amorphous Al2O3 on amorphous SiO2, Al atom (bonded to 1 H at 1.62 Å and 4 O at 1.74 to 1.94 Å; bonded to the added H; 1.2 Å into the amorphous Al2O3 from the interface) at interstitial H (charge -1; 0.5 Å into the amorphous Al2O3 from the interface) in a stack
functional: HSE06
remark: one small model of the interface; includes a wider rearrangement of the stack
intrinsic-atomic-orbital (IAO) charge of Al (ground state): 1.18 e

Al₂O₃ on (0001)-oriented GaN, Al atom (bonded to 5 O at 1.82 to 1.93 Å; 2.3 Å from the defect's centre; 4.2 Å into the amorphous Al2O3 from the interface at the N face (000-1) of GaN) at interstitial H (charge +1; 3.5 Å into the amorphous Al2O3 from the interface at the N face (000-1) of GaN) in a stack
functional: HSE06
remark: one small model of the interface; the glass has partly ordered; includes a wider rearrangement of the stack
intrinsic-atomic-orbital (IAO) charge of Al (ground state): 1.33 e